DFT results

[OFR2] tetragonal AlAu5Cd [No. 123]: volume = 17.9 Å³/atom